Computed values

ZrHfO4 [Pc], F(O)–V(O) complex, polar orthorhombic polymorph, Hf/Zr ordered in alternate (001) layers, net charge -3, O sites with coordination shells [2 × Hf at 2.04–2.13 Å + 1 × Zr at 2.17 Å] and [2 × Zr at 2.04–2.16 Å + 1 × Hf at 2.13 Å] by r²SCAN (remark: such values missed their lab check) => initial-state O 1s binding-energy shift from the perfect crystal (one atom 3.9 Å from the defect's centre) -0.28 eV, initial-state O 1s binding-energy shift from the perfect crystal (one atom 4.2 Å from the defect's centre) -0.42 eV, initial-state O 1s binding-energy shift from the perfect crystal (one atom 4.5 Å from the defect's centre) -0.29 eV, initial-state O 1s binding-energy shift from the perfect crystal (one atom 5.2 Å from the defect's centre) -0.80 eV
low quartz (SiO2), C(O)–Cu(i) complex, defect charge of -1 by r²SCAN (remark: such values missed their lab check) => initial-state O 1s binding-energy shift from the perfect crystal (one atom 4.8 Å from the defect's centre) -0.99 eV, initial-state O 1s binding-energy shift from the perfect crystal (one atom 5.5 Å from the defect's centre) -1.07 eV
monoclinic HfO2, N(O)–H(i) complex, net charge 0, at the O lattice position having 3 Hf atoms 2.04 to 2.14 Å away by r²SCAN (remark: such values missed their lab check) => initial-state O 1s binding-energy shift from the perfect crystal (one atom 3.2 Å from the defect's centre) 0.02 eV, initial-state O 1s binding-energy shift from the perfect crystal (one atom 3.3 Å from the defect's centre) 0.06 eV, initial-state O 1s binding-energy shift from the perfect crystal (one atom 3.5 Å from the defect's centre) 0.07 eV
sapphire (Al2O3), F(O)–F(O) complex, defect charge of -2 by r²SCAN (remark: such values missed their lab check) => initial-state O 1s binding-energy shift from the perfect crystal (one atom 2.5 Å from the defect's centre) -0.99 eV, initial-state O 1s binding-energy shift from the perfect crystal (one atom 2.6 Å from the defect's centre) -2.01 eV, initial-state O 1s binding-energy shift from the perfect crystal (mean over 2 atoms 3.2 Å from the defect's centre, the 3rd highest in value of 3 sorts there) -1.00 eV, initial-state O 1s binding-energy shift from the perfect crystal (one atom 3.2 Å from the defect's centre, the 2nd highest in value of 3 sorts there) -0.85 eV, initial-state O 1s binding-energy shift from the perfect crystal (one atom 3.2 Å from the defect's centre, the highest in value of 3 sorts there) -0.71 eV, initial-state O 1s binding-energy shift from the perfect crystal (one atom 3.5 Å from the defect's centre) -0.68 eV
ZnGaInO4 [P2/m], Pt(Ga), net charge +1, row-wise ordering of Ga and Zn atoms by r²SCAN (remark: such values missed their lab check) => initial-state O 1s binding-energy shift from the perfect crystal (one atom 2.0 Å from the defect's centre, the 4th highest in value of 4 sorts there) 0.87 eV, initial-state O 1s binding-energy shift from the perfect crystal (mean over 2 atoms 2.0 Å from the defect's centre, the 3rd highest in value of 4 sorts there) 0.98 eV, initial-state O 1s binding-energy shift from the perfect crystal (one atom 2.0 Å from the defect's centre, the 2nd highest in value of 4 sorts there) 1.46 eV, initial-state O 1s binding-energy shift from the perfect crystal (one atom 2.0 Å from the defect's centre, the highest in value of 4 sorts there) 1.73 eV, initial-state O 1s binding-energy shift from the perfect crystal (one atom 3.6 Å from the defect's centre) 0.38 eV
cubic In2O3, Ga(In)–O(i) complex, net charge +2, at the In lattice position having 6 O atoms 2.13 to 2.23 Å away by r²SCAN (remark: such values missed their lab check) => initial-state O 1s binding-energy shift from the perfect crystal (one atom 2.4 Å from the defect's centre, the higher in value of 2 sorts there) 1.27 eV, initial-state O 1s binding-energy shift from the perfect crystal (one atom 4.0 Å from the defect's centre) 0.62 eV, initial-state O 1s binding-energy shift from the perfect crystal (one atom 4.2 Å from the defect's centre, the lower in value of 2 sorts there) 0.57 eV, initial-state O 1s binding-energy shift from the perfect crystal (one atom 4.2 Å from the defect's centre, the higher in value of 2 sorts there) 0.87 eV
monoclinic Ga2O3, Nb(Ga), net charge +2, at the Ga lattice position having 6 O atoms 1.94 to 2.07 Å away by r²SCAN (remark: such values missed their lab check) => initial-state O 1s binding-energy shift from the perfect crystal (mean over 2 atoms 1.9 Å from the defect's centre) 1.83 eV, initial-state O 1s binding-energy shift from the perfect crystal (one atom 2.0 Å from the defect's centre, the lower in value of 2 sorts there) 1.07 eV, initial-state O 1s binding-energy shift from the perfect crystal (one atom 2.0 Å from the defect's centre, the higher in value of 2 sorts there) 1.60 eV, initial-state O 1s binding-energy shift from the perfect crystal (mean over 2 atoms 2.1 Å from the defect's centre) 1.03 eV, initial-state O 1s binding-energy shift from the perfect crystal (one atom 3.3 Å from the defect's centre) 0.85 eV
wurtzite ZnO [P63mc], Y on Zn's site, charge +1 by r²SCAN (remark: such values missed their lab check) => initial-state O 1s binding-energy shift from the perfect crystal (mean over 3 atoms 2.1 Å from the defect's centre) 0.43 eV, initial-state O 1s binding-energy shift from the perfect crystal (one atom 2.2 Å from the defect's centre) 0.50 eV, initial-state O 1s binding-energy shift from the perfect crystal (one atom 3.0 Å from the defect's centre) 0.68 eV
rutile GeO2 [P42/mnm], Hf(Ge), defect charge of 0 by r²SCAN (remark: such values missed their lab check) => initial-state O 1s binding-energy shift from the perfect crystal (mean over 4 atoms 2.0 Å from the defect's centre, the lower in value of 2 sorts there) -0.36 eV, initial-state O 1s binding-energy shift from the perfect crystal (mean over 2 atoms 2.0 Å from the defect's centre, the higher in value of 2 sorts there) -0.16 eV, initial-state Ge 2p binding-energy shift from the perfect crystal (mean over 2 atoms 2.9 Å from the defect's centre) -0.07 eV, initial-state O 1s binding-energy shift from the perfect crystal (mean over 4 atoms 3.3 Å from the defect's centre) 0.07 eV, initial-state O 1s binding-energy shift from the perfect crystal (mean over 3 atoms 3.5 Å from the defect's centre) -0.07 eV, initial-state O 1s binding-energy shift from the perfect crystal (mean over 2 atoms 5.2 Å from the defect's centre) 0.10 eV
monoclinic ZrO2 [P21/c], F on O's site, charge +1, on the O site with 3 Zr at 2.05 to 2.16 Å by r²SCAN (remark: such values missed their lab check) => initial-state O 1s binding-energy shift from the perfect crystal (one atom 2.5 Å from the defect's centre) 0.31 eV, initial-state O 1s binding-energy shift from the perfect crystal (one atom 2.6 Å from the defect's centre) 0.22 eV, initial-state O 1s binding-energy shift from the perfect crystal (one atom 2.7 Å from the defect's centre) 0.20 eV, initial-state O 1s binding-energy shift from the perfect crystal (mean over 3 atoms 2.8 Å from the defect's centre) 0.21 eV, initial-state O 1s binding-energy shift from the perfect crystal (mean over 2 atoms 2.9 Å from the defect's centre) 0.20 eV, initial-state O 1s binding-energy shift from the perfect crystal (one atom 3.0 Å from the defect's centre) 0.20 eV